Computed values

- Al3 C3 Sc1 (space group R3m, No. 160): r2SCAN+rVV10 energy of formation -0.5 eV per atom